Within PET-OMat-S (machine-learned potential), IrCuNi2Al4 [R-3m] (remark: without LO-TO splitting) is found to have a highest zone-center phonon frequency of 333 cm⁻¹.